First-principles data

HSE06 hybrid DFT predicts that Ge on Ga's site next to interstitial N in wurtzite GaN (P63mc) (net spin 1 μB at charge +1 and 0 μB at charge 0) (remark: the carrier changes its orbital on the way; such barriers missed their lab check, and real ones can be far lower) has a classical electron capture barrier at charge +1 from the configuration coordinate diagram of 0.14 eV, a Marcus activation energy for electron capture by the defect in charge state +1 of 0.11 eV and a hole capture barrier from Marcus theory (initial charge state 0) of 0.32 eV.

r2SCAN meta-GGA predicts that GaN in the flat-layer P6_3/mmc-type hexagonal structure (planarity imposed), 33.3% of cation sites occupied by Lu (on a wurtzite-phase (0001) template at -1% epitaxial strain, single quasirandom Ga32Lu16N48 supercell) (remark: not checked against measurements) has an a-axis length of 3.331 angstrom and a cell parameter c of 5.230 angstrom.

DD-PBE0 predicts that F-doped amorphous Ga-Zn-O (one F_O, Ga:Zn = 1:2) (site: O, original bonds: O–Ga 1.83 Å, O–Ga 1.85 Å, O–Zn 1.99 Å) (remark: a learned potential made the glass; not checked against measurements; one site in one model; includes a lasting rearrangement of the glass) has a Fermi level, counted upwards from the conduction band minimum, at which the ion takes two electrons and parts into a neutral O vacancy and a distant ion (charge +1) of -0.14 eV.

LAK on r2SCAN geometries gives Cd-substituted GaAlAs2 (P-4m2, 12.5% of the Ga sublattice, dopant concentration 1.4×10²¹ cm⁻³) (ordered-alloy model without spin-orbit coupling, periodic arrangement of neutral dopant atoms, undoped bulk r2SCAN cell dimensions) (remark: not checked against measurements) a retained spectral weight (unfolded band, Fermi surface) of 68 %, a relative Cd weight in the band's Fermi-surface states of 7.5 % and a fraction of the band on the replaced host atom prior to doping, at the Fermi surface of 2.0 %.

r2SCAN meta-GGA gives monoclinic β-Ga2O3 (C2/m) with 8.33% of the Ga atoms replaced by Ta (3.2×10²¹ cm⁻³) (periodic supercell, dopant charge state q = 0, site next to 6 O, undoped r2SCAN cell parameters, site point group m, SOC not included) (remark: not checked against measurements; dopant states pin the Fermi level, so the carrier count is an estimate) a mean energy of the second-lowest majority-spin Ta d level in the conduction band above the valence band edge of 4.86 eV, a lowest energy of the second-lowest majority-spin Ta d-like level lying in the conduction band, measured from the valence-band maximum of 4.46 eV, a highest energy of the second majority-spin Ta d-like level from the bottom in the conduction band above the top of the valence band of 5.14 eV, an electron occupancy of the next-to-lowest majority-spin Ta d level lying in the conduction band of 17 % and a Ta character of the second-lowest majority-spin Ta d resonance in the conduction band of 70 %.

r2SCAN on HSE06 geometries predicts that Cl on O's site next to Ge on Zr's site in monoclinic ZrO2 (P21/c) (charge 0, spin 1/2, on the O site with 3 Zr at a mean 2.09 Å, about C1 symmetry, nucleus: O with 3 Zr at 2.13 to 2.28 Å and 1 Ge at 2.16 Å, 2.16 Å from the atom with the most spin) (remark: this charge is never the stable one) has an electric quadrupole interaction constant eQV_zz/h of O-17 of -2.17 MHz and an atomic spin population (Voronoi partitioning) of 0.106 electrons.

r2SCAN with a full core hole predicts that an O atom (neighbours Zn at 1.96 Å (which has 4 O), Zn at 2.14 Å (4 O), In at 2.14 Å (6 O), In at 2.21 Å (3 O); 2.95 Å from the defect) at an O vacancy (charge 0; the missing O was bonded to 2 In and 1 Zn; nearest metals In at 1.6 Å, In at 1.9 Å, Zn at 3.4 Å, Zn at 3.4 Å and Zn at 3.5 Å) in amorphous InGaZnO4 of low density (5.53 g/cm³) (remark: such values missed their lab check; a learned potential made the glass) has an O K-edge absorption onset shift relative to the same atom without the defect of 0.03 eV and an O K-edge XAS spectral centroid relative to that of the same atom in the absence of the defect of -0.26 eV.

r2SCAN+rVV10 + harmonic transition-state theory on rescaled r2SCAN geometries and vibrations predicts that P migration by the interstitial mechanism in PtAl2 (Fm-3m) (at rest P takes a site of Pt and pushes that atom out) (remark: not checked against measurements; the lowest interstitial has a host atom off its site, which may take a high barrier to reach; in the undisturbed crystal it would dissolve less, bind to vacancies much more strongly and perhaps move faster; reaching this path from the most stable site may cost more) has a log10 of the diffusion coefficient in m²/s at 100 °C of -37.9, a log10 of the diffusion coefficient in m²/s at 400 °C of -23.9, a log10 of the diffusion coefficient in m²/s at 800 °C of -17.4, an Arrhenius activation energy E_a of diffusion at 400 °C of 2.32 eV and a log₁₀ of the diffusivity prefactor in m²/s at 400 °C of -6.5.

transition-state theory with Eckart tunneling on PW6B95-D3(BJ)//ωB97X-D3(BJ) gives the gas-phase ligand exchange Mo(CH2CHCH2)4 + BH3 → MoH(CH2CHCH2)3 + BH2CH2CHCH2 (remark: not checked against measurements; the pair may be trapped as a complex) a base-10 logarithm of the limiting high-pressure rate constant k_∞ in cm³ molecule⁻¹ s⁻¹ at 100 °C of -19.8, a base-10 logarithm of the limiting high-pressure rate constant k_∞ in cm³ molecule⁻¹ s⁻¹ at 200 °C of -18.4, a base-10 logarithm of the limiting high-pressure rate constant k_∞ in cm³ molecule⁻¹ s⁻¹ at 300 °C of -17.4 and a base-10 logarithm of the limiting high-pressure rate constant k_∞ in cm³ molecule⁻¹ s⁻¹ at 400 °C of -16.7.

PBEsol ΔSCF on r2SCAN+rVV10 geometries predicts that a Cl atom (in AlCl2; bonded to Al; one of 2 alike) of reacted AlMeCl2 (split into AlCl2 (on Co) and CH3 (on Si)) on clean CoSi2(111) with the surface stacking sequence Si/Co/Si (adsorbed at a surface density of 0.91 × 10¹⁴ per cm²) (remark: not checked against measurements; other products may be lower) has a core-level Cl 2p3/2 binding-energy shift (relative to Cl bonded to Al in gaseous AlMeCl2, after adding the adsorbate-free surface's work function) of -2.36 eV.

rev-vdW-DF2 predicts that an ordered monolayer of the sulfonic acid C18H38O3S (R-SO3H → RSO3* + ½ H2, R = octadecyl) on adsorbate-free Rh(111) surface (3.22 × 10¹⁴ molecules/cm², 1 per cell) has a number of gauche defects in the tails of 0 per cell, an average number of bonds formed with the substrate of 2 per molecule and an average O(molecule)–Rh(surface) bond distance of 2.11 angstrom.

DFT (PBEsol) predicts that Mg substituting for Cu at the (112)[1-10] symmetric tilt grain boundary in θ-CuAl2 (one solute atom per 0.83 nm²) (remark: not checked against measurements; the fracture surfaces are metastable) has a Rice-Wang change in work of separation per solute atom, solute left in its as-cleaved position (negative if embrittling) of -0.61 eV.

r2SCAN meta-GGA predicts that an In atom (neighbours O at 2.02, 2.15, 2.15, 2.23 and 2.37 Å; nearest metal Zn at 2.96 Å; 2.27 Å from the defect) at an O vacancy with one H 3.5 Å away (charge 0; as H on metal; the missing O was bonded to 1 In, 1 Ga and 2 Zn; the metals nearest to the vacant site are In at 1.7 Å, In at 2.2 Å, In at 2.3 Å, Zn at 2.9 Å and Ga at 3.4 Å) in amorphous In-Ga-Zn-O (In:Ga:Zn = 4:2:3) (remark: not checked against measurements; a learned potential made the glass; this method's Ga and In couplings were 30 to 70% too small in two measured radicals; the isotropic part lacks core polarization; this form is never the stable one in HSE06) has an isotropic hyperfine parameter a for In-115 of 544 MHz, a smallest-magnitude principal value of the ¹¹⁵In hyperfine tensor of 508 MHz, an A_mid(¹¹⁵In) (hyperfine principal value of intermediate magnitude) of 510 MHz and a ¹¹⁵In hyperfine coupling tensor principal component (largest in magnitude) of 614 MHz.

r2SCAN+rVV10 predicts that H-capped 4H-SiC(0001) with 1.0 H per nm² swapped for I (one H on every top Si before exchange) (simulation cell with a 0.98 nm² cross-section parallel to the surface) (remark: on the hexagonally stacked one of this polytype's two terraces) has a mean net atomic charge (Bader) before modification, surface Si that gains 1 added I neighbours of 2.87 e, a final-state mean Bader charge of surface silicon bonded to 1 added I of 2.73 e, a mean d(Si–C) of intact back bonds, pre-modification, surface Si receiving 1 added I of 1.879 angstrom and a mean Si–C back-bond length after modification, intact back bonds of surface Si bonded to 1 added I of 1.873 angstrom.

optB88-vdW on rev-vdW-DF2 geometries gives an ordered monolayer of the phosphonic acid C7H9O3P (R-PO(OH)2 → RPO3H* + ½ H2, R = benzyl) on unmodified TiN (100) surface (4.48 × 10¹⁴ molecules/cm², 2 per cell) (remark: this kind of calculation missed its lab check; such changes were mostly too negative; noisy by about 0.05 eV) a work function shift ΔΦ on coating of 0.63 eV.

r2SCAN ΔSCF predicts that a Hf atom (bonded to 6 O at 2.03 to 2.17 Å; 2.0 Å from the defect's centre; 2.8 Å into the monoclinic HfO2(010) from the electrode's outer plane) at an O vacancy (1.8 Å into the monoclinic HfO2(010) from the electrode's outer plane) in a stack of m-HfO2(010) between two W(110) contacts (5.6 extra O/nm²) (remark: atoms' shifts narrowly missed their lab check; one small model of the interface; a final state screened by an electron from the metal, up to 1 eV under the poorly screened one; the oxide's binding energies are probably too high) has a Hf 4f binding-energy shift from gaseous HfF4 (Fermi-level reference for the solid, vacuum-level reference for the gas) of -9.23 eV.